LAK on r²SCAN geometries run on InAlP₂ in the P-4m2 structure with 3.12% substitution of In by Zn (3.4×10²⁰ cm⁻³), ordered alloy, periodic dopants in charge state q = 0, undoped lattice parameters from r2SCAN, w/o SOC (remark: the same calculation in HSE06 missed its lab check) finished: optical effective mass of holes m*_opt = 0.653 mₑ, unscreened plasma energy ħω_p = 0.848 eV
r²SCAN+rVV10 run on hydroxylated monoclinic ZrO₂ (-111) facet with 4.5 μ-OH groups per nm², N atom (bonded to 3 C, and to Zr of the surface) of intact adsorbed NMe3, 0.75 nm⁻² coverage finished: d(N–C) = 1.47 Å, length of the N-Zr bond to the substrate = 2.57 Å, vertical distance above the highest heavy atom of the adsorbate-free surface = 1.1 Å
HSE06 run on N_O defect near the interface between amorphous HfO₂ and the amorphous SiO₂ beneath it, z = 0.7 Å into a-HfO₂ (z = 0 at interface 1), bonding neighbors: 1 Hf, 1 Si (remark: one site in one model) finished: net spin polarization N↑ − N↓ in charge state +3 = 0.00 μB, d(N–O), shortest bond of the N atom, q = +3 = 1.211 Å, net atomic charge on the N atom from IAO population analysis, charge state +3 = -0.08 e
r²SCAN on HSE06 geometries run on monoclinic HfO2 [P21/c], interstitial Ag, charge +2, spin 1/2, about Ci symmetry, nucleus: Hf with 7 O at 2.02 to 2.31 Å, 3.31 Å from the atom with the most spin, mean of 2 alike finished: net spin within the atom's Voronoi cell = -0.001 electrons
optB88-vdW//rev-vdW-DF2 run on reaction Ta(cyclo[CCHCHCHCH])(CO)4* → Ta(CO)4* + cyclo[CCHCHCHCH]* on N-terminated ε-TaN(10-11) (remark: the same calculation in rev-vdW-DF2 missed its lab check; an adsorbate's ring lies on the surface, and has nearly left its metal) finished: activation barrier relative to the adsorbed reactant = 0.52 eV
PBEsol run on single Fe adatom at an A step (with a square microfacet) of Pd(111) (remark: the adatom is metastable, as it's lower once it enters or rearranges the surface) finished: adsorption energy difference between the foot of the step and the terrace (step minus terrace, negative if the step is favored) = -1.019 eV
PBE0-D3(BJ)/SMD//B3LYP-D4 with no outer waters and a literature proton hydration energy run on one-electron reduction of aqueous [WOCl(OH)₃(H₂O)]⁻ to [WCl(OH)₅]²⁻ (remark: the same calculation in ωB97M-V/SMD missed its lab check; the method's mean absolute error on like measurements is 0.38 V) finished: standard reduction potential vs. SHE = -1.64 V
LAK on r²SCAN geometries run on In₂O₃:Hf (Ia-3, [Hf] = 4.8×10²⁰ cm⁻³, 1.56% of In sites), neutral impurity under periodic boundary conditions, site surrounded by 6 O, site-symmetry group 2, cell held at the undoped r2SCAN lattice, without spin-orbit coupling (remark: the same calculation in HSE06 missed its lab check; another form is close in energy, and other methods may prefer it) finished: computed electron-induced band gap change in the pristine host (jellium model, equal carrier density) = -0.002 eV, optical band gap widening (undoped host, same electron concentration, jellium background) = 0.820 eV, optical effective mass for the same electron doping modelled by a uniform neutralising background instead of dopants = 0.334 mₑ, unscreened plasma frequency of the undoped host with the same number of electrons in a jellium background = 1.40 eV
r²SCAN-D4//ωB97X-D3(BJ) run on gas-phase adduct of Si(CH₃)(OH)₃ with H₂O preceding protonolysis to Si(OH)₄ and CH₄, spin multiplicity 1 (remark: not checked against measurements) finished: relative enthalpy ΔH at 298 K (isolated reactants taken as zero) = -33.2 kJ/mol
PBE0-D3(BJ)/SMD//B3LYP-D4 with no outer waters run on aqueous conversion of [Fe(C3H2O4)2(H2O)2]²⁻ (octahedral, quintet, ligand bound by 4 carboxyl O) to [Fe(C3H2O4)2(H2O)]²⁻ (square pyramidal, quintet, ligand bound by 4 carboxyl O), balanced by liquid water; ligand, in any protonation state: malonate (remark: not checked against measurements) finished: standard Gibbs energy change (ΔG°, 25 °C) = 2.4 kJ/mol
DD-PBE0 run on fluorine substituting for oxygen in amorphous indium gallium zinc oxide (In:Ga:Zn = 2:1:2), fourfold-coordinated O site, originally 1.88 Å from Zn, 2.07 Å from Ga, 2.16 and 2.34 Å from two In (remark: a learned potential made the glass; not checked against measurements; one site in one model) finished: Fermi level, counted upwards from the conduction band minimum, at which the ion takes two electrons and parts into a neutral O vacancy and a distant ion (charge +1) = 0.53 eV
HSE06-D3(BJ) run on α-quartz SiO2(10-10) with 7.6 vicinal silanols per nm², band of the antisymmetric Si-C stretch of CH3 bonded to Si (mixed with the rock of CH3 bonded to Si; one mode per cell) at the reacting site after the step O-H* + SiMe3(NMe2) → O-SiMe3* + HNMe2, 1.3 nm² cell (remark: the product may have lower forms) finished: average length of the stretching bonds = 1.854 Å
PBEsol ΔSCF on r²SCAN geometries run on 4H-silicon carbide, Cl-Ga pair (Cl_C–Ga_Si), 4H polytype, charge 0, on the Si site with 4 C at 1.89 to 1.90 Å and the C site with 4 Si at 1.88 to 1.90 Å, atom: Ga with 3 C at 1.93 to 1.94 Å and 1 Cl at 2.35 Å, part of the defect (remark: such values missed their lab check, which had only other elements) finished: Ga 2p core-level binding energy shift relative to substitutional Ga on the Si site in charge state -1 = 1.31 eV
DD-r²SCAN run on HfZrO₄ (HZO) [#7], interstitial O (Oᵢ), net spin moment: 0 μB for charge +2, 1 μB for charge +1, metastable defect configuration for charge +1 (remark: one charge is never the lowest (negative U); the host also self-traps holes; such values missed their lab check) finished: vertical photoionization energy for hole emission from charge state +2 = 5.58 eV
rev-vdW-DF2 run on Ru(0001) + 1/4 ML O (hcp hollows, 2×2), band of the bend of CH bonded to two C and Pt (mixed with the C-C stretch of CH bonded to two C and Pt; the 3rd highest in wavenumber of 7 such; 2 modes per cell) at the reacting site after the step Pt(MeCp)Me3 → Pt(MeCp)Me2* + Me*, A_cell = 1.0 nm² (remark: not checked against measurements; the product may have lower forms) finished: absolute IR intensity A per cell (E-field perpendicular to the surface) = 1.4 km/mol
PBEsol run on Mo(110), with half a layer of O in threefold hollows (2×1), band of the bend of SH bonded to three Mo (the higher in wavenumber of 2 such; one mode per cell) at the reacting site after the step H2S → SH* + H* (H2S dissociates at a bond to H), 1.1 nm² cell (remark: not checked against measurements; the product may have lower forms) finished: absolute IR intensity A per cell (E-field perpendicular to the surface) = 7.3 km/mol
r2SCAN run on CoSi [P213], B20 structure, in tension along [110], other stresses relaxed finished: true stress at 1% elongation = 3.28 GPa, true stress at 2.5% elongation = 7.82 GPa, true stress at 5% elongation = 14.4 GPa, true stress at 7.5% elongation = 19.6 GPa, true stress at 10% elongation = 23.7 GPa, true stress at 12.5% elongation = 26.3 GPa
r2SCAN run on zinc-blende ZnS [F-43m], Au on Zn's site, net spin 1 μB at charge 0 and 0 μB at charge -1 (remark: such values missed their lab check) finished: PL FWHM (0 K, electron capture, initial charge 0) = 0.16 eV, emission FWHM at 0 K for hole capture in charge state -1 = 0.15 eV
r2SCAN run on β-silicon nitride, Tc atom occupying a Si lattice site (Tc_Si), net spin moment: 1 μB for charge -2, 0 μB for charge -3, metastable defect configuration for charge -2 (remark: one charge is never the lowest (negative U); from an extrapolated curve; such barriers missed their lab check, and real ones can be far lower) finished: ΔE_b for hole capture, q = -3 (classical, from potential energy curves along the configuration coordinate) = 2.33 eV
r²SCAN + T-matrix and Boltzmann transport run on InN (indium nitride), Y atom occupying an In lattice site (Y_In), direction-averaged, at a neutral defect density of 1e20 cm^-3 (remark: this method missed its lab check) finished: lattice thermal conductivity (T = 300 K, boundary mean free path Λ_b = 20 nm) = 11.7 W/m-K, lattice thermal conductivity (T = 300 K, boundary mean free path Λ_b = 100 nm) = 29.5 W/m-K, lattice thermal conductivity (T = 300 K, boundary mean free path Λ_b = 1000 nm) = 59.4 W/m-K
RPBE on r²SCAN geometries run on AlF₃ (aluminum fluoride), F recoil, 176-atom α-AlF₃ supercell at 0 K, knock-on atom bonded to 2 Al, direction [-0.74 -0.26 1 0.58], angle to nearest bond 97°, miss distance 0.1 Å at the F atom 2.9 Å ahead, single MD run after a 24.8 eV kick (remark: not checked against measurements) finished: excess potential energy ΔE_pot over the pristine lattice at the trajectory's highest-energy snapshot = 15.96 eV
r2SCAN run on In2O3 (Ia-3) with Lu on 1.56% of the In sites (4.8×10²⁰ cm⁻³), periodic array of neutral dopants, site beside 6 O, at the undoped r2SCAN lattice, site symmetry 2, no spin-orbit coupling (remark: the same calculation in HSE06 missed its lab check; another form is close in energy, and other methods may prefer it) finished: computed dopant-induced band-gap change ΔE_g between host-derived band edges = 0.048 eV
r2SCAN run on amorphous In-Zn-O with In:Zn = 2:1, O atom (bonded to 2 In and 2 Zn; 3.42 Å from the defect) at an O vacancy holding one H (charge -1; as H on metal; the missing O was bonded to 4 In; nearest metals In at 2.0 Å, In at 2.2 Å, In at 2.3 Å, In at 2.6 Å and Zn at 3.5 Å) (remark: not checked against measurements; a learned potential made the glass; it may ionize in a larger cell; metals trap two of the electrons, and in HSE06 such forms are almost never as stable as charge +1; without the cell's charged background, about 0.2 eV higher per unit of positive charge; with the core hole its sign may differ) finished: initial-state O 1s binding energy relative to the average for oxygen in the defect-free film = 0.54 eV, initial-state chemical shift of the O 1s XPS binding energy from the same atom's defect-free value = -0.09 eV
r2SCAN run on ZnO (zinc oxide), Cd-vacancy pair (Cd_Zn–V_Zn), ground-state configuration along the migration path (remark: a rival form or path lies close; not checked against measurements) finished: relaxation volume of the defect with charge -2, electron chemical potential at the VBM = 6.3 Å^3, relaxation volume for q = -2, E_F at the CBM = 3.0 Å^3